Computed values

| Formula | Symmetry | Case | Method | Volume [Å³/atom] |
|---|---|---|---|---|
| Fe3CoB4 | Pm | uniaxial [010] strain of +1.5% | PBE | 7.9 |